Relaxed structures from a DFT study of these cases, among others:
- the reaction HCl(g) → HCl(surface, split or whole) on α-cristobalite SiO2(101) with 4.9 single silanols per nm², after adsorbing 0.6 HCl per nm²
- the removal of one surface atom as H2O(g) on α-cristobalite SiO2(101) with 4.9 single silanols per nm², after adsorbing 0.6 HCl per nm²
- the reaction HCl(g) → HCl(surface, split or whole) on α-cristobalite SiO2(101) with 4.9 single silanols per nm², after adsorbing 1.2 HCl per nm²
- the removal of one surface atom as H2O(g) on α-cristobalite SiO2(101) with 4.9 single silanols per nm², after adsorbing 1.2 HCl per nm²
- the reaction HCl(g) → HCl(surface, split or whole) on α-cristobalite SiO2(101) with 4.9 single silanols per nm², after adsorbing 2.5 HCl per nm²
- the removal of one surface atom as H2O(g) on α-cristobalite SiO2(101) with 4.9 single silanols per nm², after adsorbing 2.5 HCl per nm²
- the reaction HCl(g) → HCl(surface, split or whole) on α-cristobalite SiO2(101) with 4.9 single silanols per nm², after adsorbing 3.7 HCl per nm²
- the removal of one surface atom as H2O(g) on α-cristobalite SiO2(101) with 4.9 single silanols per nm², after adsorbing 3.7 HCl per nm²

They can include metastable forms and reference structures, such as a clean host or a free molecule. Learned potentials proposed many of the starting structures, and made any amorphous part.

The surface at one coverage (ClH17O64Si32), relaxed in r2SCAN+rVV10 with the first 40 atoms held:
114
Lattice="12.8567 0 0 -2.0524 12.6918 0 0 0 28" pbc="T T F"
H 7.08 2.814 2
H 3.353 5.987 2
H -0.375 9.16 2
H 8.755 12.333 2
H 1.73 0.184 2.474
H 10.859 3.357 2.474
H 7.132 6.53 2.474
H 3.405 9.703 2.474
O 5.86 1.102 3.332
O 2.133 4.275 3.332
O 11.262 7.448 3.332
O 7.535 10.621 3.332
Si 6.589 2.542 3.355
Si 2.862 5.715 3.355
Si -0.866 8.888 3.355
Si 8.264 12.061 3.355
Si 2.254 0.295 3.843
O 9.267 0.518 3.773
Si 11.383 3.467 3.843
O 5.539 3.691 3.773
Si 7.656 6.64 3.843
O 1.812 6.864 3.773
Si 3.929 9.813 3.843
O 10.941 10.037 3.773
O 0 2.816 3.898
O 9.129 5.989 3.898
O 5.402 9.162 3.898
O 1.675 12.335 3.898
Si 5.232 0.017 4.345
O 2.383 1.84 4.29
Si 1.505 3.19 4.345
O 11.512 5.013 4.29
Si 10.634 6.363 4.345
O 7.785 8.186 4.29
Si 6.907 9.536 4.345
O 4.058 11.358 4.29
O 7.806 2.577 4.414
O 4.078 5.75 4.414
O 0.351 8.923 4.414
O 9.481 12.096 4.414
Si 5.372 4.891 4.847
Si 9.105 1.718 4.852
O 10.405 2.677 4.865
O 6.682 5.839 4.867
Si 1.654 8.066 4.852
O 2.953 9.024 4.863
Si 10.781 11.239 4.854
O -0.774 12.195 4.862
O 5.273 0.669 5.817
O 1.517 3.842 5.822
O 10.627 6.973 5.84
O 6.941 10.178 5.822
O 8.918 1.133 6.347
O 5.119 4.309 6.33
O 1.491 7.491 6.353
O 10.608 10.669 6.356
O 0.086 2.175 7.239
O 1.784 11.676 7.212
Si 4.611 0.404 7.258
Si 0.878 3.586 7.277
Si 10.023 6.783 7.322
O 5.562 8.472 7.25
Si 6.302 9.912 7.276
O 9.232 5.364 7.388
O 3.582 1.596 7.603
O 5.253 11.095 7.615
O -0.135 4.783 7.665
O 9.022 7.995 7.668
Si 5.656 4.476 7.844
Si 9.407 1.319 7.879
O 7.129 3.815 7.943
Si 2.005 7.71 7.877
Si -1.75 10.887 7.884
O 10.887 0.724 8.105
O 3.474 7.094 8.115
O -0.278 10.268 8.116
O 5.828 6.028 8.247
O 2.114 9.276 8.249
O 9.515 2.889 8.265
O -1.624 12.456 8.251
O 5.774 0.417 8.382
Si 12.426 1.125 8.368
O 2.056 3.595 8.383
Si 8.628 4.226 8.357
O 11.235 6.817 8.388
Si 5.03 7.428 8.378
O 7.462 9.969 8.396
Si 1.269 10.645 8.357
Si 5.032 12.233 8.747
O 8.367 0.525 8.829
Si 3.36 2.716 8.752
O 4.646 3.696 8.836
Si -0.311 5.951 8.773
O 0.961 6.939 8.839
Si 8.788 9.133 8.811
O 10.068 10.127 8.855
O -0.254 1.811 9.834
O 5.263 8.082 9.849
O 1.491 11.338 9.817
H 0.644 1.817 10.191
O 3.004 1.997 10.167
H 6.163 8.031 10.201
O 8.45 8.49 10.248
H 2.394 11.293 10.161
O 4.665 11.54 10.174
H 3.35 1.11 10.315
H -0.649 4.376 10.34
Cl 8.665 4.904 10.277
O -0.548 5.33 10.26
H 5.105 10.714 10.398
H 9.16 8.009 10.734
H 10.956 6.531 11.175
O 10.469 7.268 11.576
H 11.147 7.871 11.892

The surface at one coverage (Cl2H18O64Si32), relaxed in r2SCAN+rVV10 with the first 40 atoms held:
116
Lattice="12.8567 0 0 -2.0524 12.6918 0 0 0 28" pbc="T T F"
H 7.08 2.814 2
H 3.353 5.987 2
H -0.375 9.16 2
H 8.755 12.333 2
H 1.73 0.184 2.474
H 10.859 3.357 2.474
H 7.132 6.53 2.474
H 3.405 9.703 2.474
O 5.86 1.102 3.332
O 2.133 4.275 3.332
O 11.262 7.448 3.332
O 7.535 10.621 3.332
Si 6.589 2.542 3.355
Si 2.862 5.715 3.355
Si -0.866 8.888 3.355
Si 8.264 12.061 3.355
Si 2.254 0.295 3.843
O 9.267 0.518 3.773
Si 11.383 3.467 3.843
O 5.539 3.691 3.773
Si 7.656 6.64 3.843
O 1.812 6.864 3.773
Si 3.929 9.813 3.843
O 10.941 10.037 3.773
O 0 2.816 3.898
O 9.129 5.989 3.898
O 5.402 9.162 3.898
O 1.675 12.335 3.898
Si 5.232 0.017 4.345
O 2.383 1.84 4.29
Si 1.505 3.19 4.345
O 11.512 5.013 4.29
Si 10.634 6.363 4.345
O 7.785 8.186 4.29
Si 6.907 9.536 4.345
O 4.058 11.358 4.29
O 7.806 2.577 4.414
O 4.078 5.75 4.414
O 0.351 8.923 4.414
O 9.481 12.096 4.414
Si 5.375 4.893 4.843
Si 1.648 8.064 4.842
Si 10.785 11.239 4.848
Si 9.103 1.716 4.852
O 10.403 2.679 4.865
O 6.684 5.843 4.867
O 2.954 9.016 4.864
O -0.776 12.2 4.862
O 5.275 0.693 5.808
O 1.527 3.844 5.826
O 10.634 6.964 5.844
O 6.929 10.151 5.837
O 8.925 1.112 6.339
O 5.163 4.305 6.329
O 1.425 7.461 6.319
O 10.651 10.646 6.346
Si 4.73 0.401 7.294
O 0.18 2.178 7.3
Si 0.964 3.585 7.313
O 1.98 11.642 7.272
Si 10.151 6.793 7.367
Si 6.413 9.944 7.353
O 5.752 8.487 7.494
O 9.394 5.381 7.565
O 3.656 1.547 7.698
O 3.598 6.963 7.726
O 5.367 11.106 7.729
Si 9.514 1.274 7.839
O 7.259 3.803 7.847
Si 5.786 4.474 7.809
O -0.037 4.769 7.767
Si 2.137 7.636 7.764
O 9.142 7.987 7.761
Si -1.569 10.872 7.823
O 10.995 0.645 7.951
O -0.109 10.218 7.972
O 2.291 9.192 8.141
O 9.648 2.843 8.223
O -1.461 12.44 8.177
O 5.942 0.492 8.349
Si 12.508 1.052 8.34
O 5.95 6.009 8.254
Si 1.434 10.546 8.337
O 2.191 3.597 8.375
Si 8.739 4.159 8.374
O 11.425 6.904 8.354
Si 5.03 7.345 8.391
O 7.683 10.088 8.356
Si 3.501 2.743 8.765
O 4.808 3.678 8.828
Si -0.163 6.009 8.796
O 1.192 6.873 8.835
Si 8.967 9.227 8.777
Si 5.146 12.282 8.83
O 8.521 0.531 8.869
O 10.291 10.129 8.858
O 1.541 11.103 9.848
O 12.565 1.619 9.857
O 4.76 7.759 9.907
O 8.684 4.61 9.956
H 2.421 11.221 10.23
O -0.559 5.546 10.312
O 8.699 8.63 10.292
O 4.724 11.707 10.271
H 0.513 1.454 10.358
H 5.341 8.31 10.474
Cl 3.196 1.976 10.63
H 8.356 3.951 10.574
H 9.261 7.766 10.714
H 5.315 11.079 10.741
H 0.066 5.028 10.823
H 9.396 5.902 10.768
H 7.847 9.001 10.875
H 10.784 6.549 11.001
O 9.836 6.684 11.176
Cl 6.476 9.566 11.673

The surface at one coverage (Cl2H18O64Si32), relaxed in r2SCAN+rVV10 with the first 40 atoms held:
116
Lattice="12.8567 0 0 -2.0524 12.6918 0 0 0 28" pbc="T T F"
H 7.08 2.814 2
H 3.353 5.987 2
H -0.375 9.16 2
H 8.755 12.333 2
H 1.73 0.184 2.474
H 10.859 3.357 2.474
H 7.132 6.53 2.474
H 3.405 9.703 2.474
O 5.86 1.102 3.332
O 2.133 4.275 3.332
O 11.262 7.448 3.332
O 7.535 10.621 3.332
Si 6.589 2.542 3.355
Si 2.862 5.715 3.355
Si -0.866 8.888 3.355
Si 8.264 12.061 3.355
Si 2.254 0.295 3.843
O 9.267 0.518 3.773
Si 11.383 3.467 3.843
O 5.539 3.691 3.773
Si 7.656 6.64 3.843
O 1.812 6.864 3.773
Si 3.929 9.813 3.843
O 10.941 10.037 3.773
O 0 2.816 3.898
O 9.129 5.989 3.898
O 5.402 9.162 3.898
O 1.675 12.335 3.898
Si 5.232 0.017 4.345
O 2.383 1.84 4.29
Si 1.505 3.19 4.345
O 11.512 5.013 4.29
Si 10.634 6.363 4.345
O 7.785 8.186 4.29
Si 6.907 9.536 4.345
O 4.058 11.358 4.29
O 7.806 2.577 4.414
O 4.078 5.75 4.414
O 0.351 8.923 4.414
O 9.481 12.096 4.414
Si 5.373 4.89 4.847
Si 1.647 8.065 4.843
Si 9.106 1.718 4.853
O 10.405 2.679 4.865
O 6.68 5.844 4.87
O 2.956 9.013 4.868
Si 10.785 11.239 4.853
O -0.773 12.199 4.862
O 5.288 0.668 5.818
O 1.535 3.852 5.817
O 10.629 6.989 5.836
O 6.923 10.142 5.842
O 8.935 1.134 6.349
O 5.139 4.296 6.33
O 1.405 7.474 6.324
O 10.643 10.662 6.355
O 0.145 2.14 7.209
O 1.887 11.622 7.222
Si 4.668 0.375 7.273
Si 0.916 3.56 7.273
Si 10.058 6.777 7.329
Si 6.346 9.929 7.334
O 9.267 5.359 7.371
O 5.602 8.486 7.395
O 3.603 1.536 7.632
O -0.118 4.73 7.684
O 9.059 7.972 7.731
O 5.313 11.116 7.68
Si 5.69 4.443 7.84
Si 2.004 7.643 7.814
Si 9.458 1.323 7.872
O 7.173 3.807 7.931
O 3.473 6.971 7.869
Si -1.669 10.877 7.869
O 10.938 0.715 8.07
O -0.197 10.254 8.091
O 9.578 2.897 8.25
O 2.176 9.194 8.219
O -1.559 12.444 8.245
Si 12.476 1.104 8.346
Si 8.673 4.221 8.345
O 5.837 5.999 8.261
Si 4.965 7.35 8.342
O 5.828 0.42 8.394
O 2.101 3.568 8.372
O 11.288 6.796 8.375
O 7.553 9.998 8.403
Si 1.36 10.582 8.353
O 8.43 0.56 8.848
Si 3.394 2.68 8.757
O 4.693 3.646 8.83
Si -0.278 5.911 8.777
O 1.016 6.874 8.834
Si 8.865 9.153 8.832
Si 5.093 12.264 8.815
O 10.167 10.112 8.852
O -0.212 1.806 9.807
O 1.593 11.228 9.829
H 0.682 1.803 10.176
O 3.023 2.005 10.19
H 2.5 11.194 10.167
Cl 8.708 4.914 10.261
O -0.529 5.313 10.272
Cl 4.936 8.007 10.265
O 8.569 8.603 10.32
O 4.754 11.63 10.255
H 3.446 1.169 10.411
H -0.654 4.362 10.356
H 5.476 11.162 10.743
H 9.292 8.113 10.784
H 11.024 6.568 11.16
H 7.35 9.77 11.175
O 10.614 7.359 11.545
O 6.812 10.489 11.554
H 11.348 7.952 11.729
H 6.695 10.26 12.479

The surface at one coverage (Cl4H20O64Si32), relaxed in r2SCAN+rVV10 with the first 40 atoms held:
120
Lattice="12.8567 0 0 -2.0524 12.6918 0 0 0 28" pbc="T T F"
H 7.08 2.814 2
H 3.353 5.987 2
H -0.375 9.16 2
H 8.755 12.333 2
H 1.73 0.184 2.474
H 10.859 3.357 2.474
H 7.132 6.53 2.474
H 3.405 9.703 2.474
O 5.86 1.102 3.332
O 2.133 4.275 3.332
O 11.262 7.448 3.332
O 7.535 10.621 3.332
Si 6.589 2.542 3.355
Si 2.862 5.715 3.355
Si -0.866 8.888 3.355
Si 8.264 12.061 3.355
Si 2.254 0.295 3.843
O 9.267 0.518 3.773
Si 11.383 3.467 3.843
O 5.539 3.691 3.773
Si 7.656 6.64 3.843
O 1.812 6.864 3.773
Si 3.929 9.813 3.843
O 10.941 10.037 3.773
O 0 2.816 3.898
O 9.129 5.989 3.898
O 5.402 9.162 3.898
O 1.675 12.335 3.898
Si 5.232 0.017 4.345
O 2.383 1.84 4.29
Si 1.505 3.19 4.345
O 11.512 5.013 4.29
Si 10.634 6.363 4.345
O 7.785 8.186 4.29
Si 6.907 9.536 4.345
O 4.058 11.358 4.29
O 7.806 2.577 4.414
O 4.078 5.75 4.414
O 0.351 8.923 4.414
O 9.481 12.096 4.414
Si 9.107 1.72 4.85
Si 5.383 4.894 4.848
Si 1.645 8.062 4.849
Si 10.775 11.236 4.841
O 10.411 2.672 4.863
O 6.679 5.856 4.863
O 2.951 9.018 4.866
O -0.774 12.189 4.867
O 5.255 0.638 5.835
O 1.517 3.791 5.846
O 10.68 7.052 5.796
O 6.916 10.168 5.838
O 8.926 1.144 6.348
O 5.242 4.311 6.347
O 1.435 7.459 6.333
O 10.534 10.624 6.31
O 9.419 5.276 7.204
Si 4.695 0.415 7.327
Si 10.098 6.744 7.262
O 5.566 8.519 7.34
Si 6.379 9.921 7.339
Si 0.986 3.586 7.355
O 1.895 11.674 7.389
O 0.262 2.148 7.48
O 3.677 1.601 7.712
O -0.05 4.758 7.732
O 9.008 7.864 7.662
Si 9.541 1.322 7.838
Si 5.832 4.513 7.843
Si 2.01 7.626 7.835
O -0.223 10.119 7.807
Si -1.708 10.766 7.794
O 5.366 11.102 7.782
O 11 0.646 7.942
O 3.488 6.974 7.919
O 7.315 3.912 8.011
O 9.693 2.876 8.243
O 5.913 6.08 8.237
O 2.174 9.194 8.208
O -1.541 12.315 8.208
Si 8.858 4.257 8.335
O 11.301 6.827 8.326
Si 4.987 7.39 8.33
Si 1.256 10.512 8.306
O 5.921 0.491 8.379
Si 12.513 0.976 8.412
O 2.232 3.674 8.386
O 7.591 9.915 8.4
Si 3.523 2.798 8.791
O 4.841 3.724 8.836
Si -0.297 5.943 8.819
Si 8.885 9.016 8.801
O 10.181 9.986 8.815
Si 5.168 12.329 8.811
O 8.532 0.569 8.854
O 1.026 6.879 8.868
O 9.005 4.946 9.797
O 12.583 1.335 9.993
H 9.896 4.994 10.175
Cl 5.027 8.098 10.241
Cl 1.185 11.131 10.239
O 3.337 2.139 10.27
H 0.03 2.202 10.332
O -0.762 5.368 10.251
O 8.716 8.388 10.273
O 4.779 11.844 10.325
H 8.521 7.45 10.357
H -0.156 4.832 10.8
H 5.292 11.157 10.758
H 2.666 2.588 10.854
H 4.453 1.319 11.047
H 5.596 0.139 11.19
H 0.459 0.414 11.56
O 5.055 0.804 11.678
Cl 1.102 3.442 11.773
H 4.379 0.323 12.365
H 0.819 1.659 12.432
O 0.701 0.649 12.48
H 1.645 0.227 12.781
Cl 1.115 12.358 13.426

The surface at one coverage (Cl6H22O64Si32), relaxed in r2SCAN+rVV10 with the first 40 atoms held:
124
Lattice="12.8567 0 0 -2.0524 12.6918 0 0 0 28" pbc="T T F"
H 7.08 2.814 2
H 3.353 5.987 2
H -0.375 9.16 2
H 8.755 12.333 2
H 1.73 0.184 2.474
H 10.859 3.357 2.474
H 7.132 6.53 2.474
H 3.405 9.703 2.474
O 5.86 1.102 3.332
O 2.133 4.275 3.332
O 11.262 7.448 3.332
O 7.535 10.621 3.332
Si 6.589 2.542 3.355
Si 2.862 5.715 3.355
Si -0.866 8.888 3.355
Si 8.264 12.061 3.355
Si 2.254 0.295 3.843
O 9.267 0.518 3.773
Si 11.383 3.467 3.843
O 5.539 3.691 3.773
Si 7.656 6.64 3.843
O 1.812 6.864 3.773
Si 3.929 9.813 3.843
O 10.941 10.037 3.773
O 0 2.816 3.898
O 9.129 5.989 3.898
O 5.402 9.162 3.898
O 1.675 12.335 3.898
Si 5.232 0.017 4.345
O 2.383 1.84 4.29
Si 1.505 3.19 4.345
O 11.512 5.013 4.29
Si 10.634 6.363 4.345
O 7.785 8.186 4.29
Si 6.907 9.536 4.345
O 4.058 11.358 4.29
O 7.806 2.577 4.414
O 4.078 5.75 4.414
O 0.351 8.923 4.414
O 9.481 12.096 4.414
Si 9.103 1.72 4.839
Si 5.377 4.888 4.847
Si 1.651 8.069 4.83
Si 10.78 11.236 4.841
O 10.408 2.674 4.864
O 6.677 5.851 4.865
O 2.954 9.023 4.864
O -0.777 12.197 4.865
O 5.283 0.672 5.83
O 1.514 3.791 5.841
O 6.905 10.142 5.837
O 10.667 6.987 5.855
O 8.904 1.111 6.315
O 5.207 4.265 6.326
O 1.455 7.458 6.3
O 10.608 10.601 6.312
O 9.47 5.257 7.349
O 2.044 11.638 7.327
Si 4.811 0.391 7.351
Si 1.073 3.55 7.37
Si 10.197 6.697 7.383
Si 6.491 9.892 7.372
O 0.352 2.121 7.535
O 5.799 8.45 7.556
O 11.075 0.573 7.714
O 3.624 6.931 7.703
Si 2.17 7.633 7.734
O -0.05 10.115 7.737
Si 9.611 1.254 7.761
O 3.75 1.502 7.842
O 7.372 3.75 7.788
Si 5.894 4.402 7.787
O 0.044 4.704 7.82
Si -1.536 10.749 7.755
O 5.436 11.018 7.835
O 9.144 7.808 7.909
O 2.374 9.187 8.126
O 9.79 2.806 8.174
O 6.015 5.953 8.202
O -1.425 12.303 8.162
Si 12.531 0.9 8.33
O 2.362 3.645 8.329
Si 8.858 4.115 8.303
Si 5.074 7.251 8.343
O 7.809 10.012 8.287
Si 1.431 10.486 8.261
O 6.057 0.423 8.38
O 11.426 6.71 8.438
O 8.659 0.519 8.823
Si 3.613 2.766 8.846
O 4.976 3.614 8.846
Si -0.071 5.944 8.848
O 1.178 6.953 8.79
Si 9.042 9.127 8.842
O 10.43 9.936 8.815
Si 5.303 12.272 8.843
O 12.392 1.292 9.91
O 4.891 7.671 9.912
Cl 8.835 4.751 10.223
Cl 1.384 11.104 10.189
O 3.247 2.313 10.369
O -0.041 5.392 10.394
O 8.707 8.77 10.407
O 5.157 11.67 10.354
H 11.928 0.587 10.468
H 4.278 7.075 10.451
H 5.63 8.681 10.641
H 0.281 2.282 10.658
H 0.533 3.916 10.828
H 7.163 9.267 10.843
H 5.871 10.334 10.791
H 1.82 2.858 10.88
H 0.683 5.827 10.89
H 9.126 9.422 11
H 3.91 2.539 11.066
O 0.852 3.013 11.128
O 6.205 9.423 11.088
H 5.398 12.304 11.076
Cl 3.011 5.805 11.243
Cl 8.915 11.785 11.269
H 9.563 0.122 11.943
H 4.233 4.587 12.001
Cl 8.475 0.844 12.369
Cl 5.072 3.595 12.427

The surface at one coverage (Cl8H24O64Si32), relaxed in r2SCAN+rVV10 with the first 40 atoms held:
128
Lattice="12.8567 0 0 -2.0524 12.6918 0 0 0 28" pbc="T T F"
H 7.08 2.814 2
H 3.353 5.987 2
H -0.375 9.16 2
H 8.755 12.333 2
H 1.73 0.184 2.474
H 10.859 3.357 2.474
H 7.132 6.53 2.474
H 3.405 9.703 2.474
O 5.86 1.102 3.332
O 2.133 4.275 3.332
O 11.262 7.448 3.332
O 7.535 10.621 3.332
Si 6.589 2.542 3.355
Si 2.862 5.715 3.355
Si -0.866 8.888 3.355
Si 8.264 12.061 3.355
Si 2.254 0.295 3.843
O 9.267 0.518 3.773
Si 11.383 3.467 3.843
O 5.539 3.691 3.773
Si 7.656 6.64 3.843
O 1.812 6.864 3.773
Si 3.929 9.813 3.843
O 10.941 10.037 3.773
O 0 2.816 3.898
O 9.129 5.989 3.898
O 5.402 9.162 3.898
O 1.675 12.335 3.898
Si 5.232 0.017 4.345
O 2.383 1.84 4.29
Si 1.505 3.19 4.345
O 11.512 5.013 4.29
Si 10.634 6.363 4.345
O 7.785 8.186 4.29
Si 6.907 9.536 4.345
O 4.058 11.358 4.29
O 7.806 2.577 4.414
O 4.078 5.75 4.414
O 0.351 8.923 4.414
O 9.481 12.096 4.414
Si 9.104 1.721 4.839
Si 5.377 4.89 4.844
Si 1.649 8.067 4.839
Si 10.779 11.236 4.845
O 10.408 2.674 4.865
O 6.678 5.85 4.865
O 2.954 9.02 4.864
O -0.777 12.196 4.865
O 5.271 0.653 5.838
O 1.517 3.807 5.837
O 10.673 6.999 5.838
O 6.919 10.153 5.837
O 8.905 1.117 6.316
O 5.196 4.27 6.322
O 1.45 7.463 6.316
O 10.598 10.616 6.322
O 9.47 5.27 7.345
O 2.017 11.615 7.345
Si 4.781 0.371 7.353
Si 1.055 3.543 7.356
Si 10.183 6.718 7.353
Si 6.458 9.889 7.357
O 0.347 2.102 7.469
O 5.75 8.448 7.47
O 11.054 0.587 7.754
Si 9.59 1.268 7.772
O 3.722 1.493 7.825
O 7.36 3.769 7.784
Si 5.878 4.409 7.783
O 0.007 4.675 7.82
O 3.599 6.933 7.753
Si 2.136 7.613 7.772
O 9.124 7.839 7.825
O -0.094 10.115 7.783
Si -1.577 10.755 7.783
O 5.409 11.022 7.82
O 9.766 2.82 8.186
O 5.994 5.96 8.204
O 2.312 9.165 8.187
O -1.461 12.306 8.204
Si 12.524 0.926 8.329
O 2.33 3.629 8.339
Si 8.845 4.136 8.3
Si 5.069 7.272 8.329
O 7.733 9.976 8.338
Si 1.39 10.482 8.3
O 6.021 0.417 8.389
O 11.423 6.762 8.389
O 8.621 0.531 8.817
Si 3.596 2.756 8.831
O 4.959 3.604 8.829
Si -0.128 5.924 8.835
O 1.167 6.876 8.816
Si 8.998 9.102 8.831
O 10.362 9.95 8.829
Si 5.274 12.271 8.835
O 12.425 1.405 9.89
O 4.97 7.75 9.891
Cl 8.807 4.786 10.216
Cl 1.352 11.133 10.216
O -0.266 5.317 10.346
O 5.136 11.664 10.346
O 3.24 2.304 10.358
O 8.641 8.65 10.357
H 11.909 0.764 10.466
H 4.454 7.109 10.466
H 0.331 2.409 10.659
H 5.732 8.754 10.658
H 0.56 4.033 10.833
H 5.959 10.38 10.832
H 1.856 2.965 10.898
H 7.256 9.312 10.898
H 3.947 2.411 11.03
H 9.348 8.756 11.031
O 0.891 3.13 11.139
H -0.128 5.976 11.065
O 6.291 9.476 11.138
H 5.275 12.322 11.066
Cl 3.347 5.67 11.233
Cl 8.749 12.016 11.233
H 9.34 0.374 11.991
H 4.582 4.357 12.03
H 1.886 6.724 11.988
H 9.982 10.702 12.033
Cl 8.227 1.03 12.369
Cl 5.325 3.299 12.391
Cl 0.773 7.384 12.363
Cl 10.722 9.643 12.397
